Calculations on ScGaO3 (P63/mmc) (+2.4% biaxial strain in the (11-20) plane, other dimensions held) with r2SCAN yield a strain-induced change in total energy of 16.98 meV atom⁻¹ and an average in-plane normal stress (+ tensile, − compressive) of 9.796 GPa.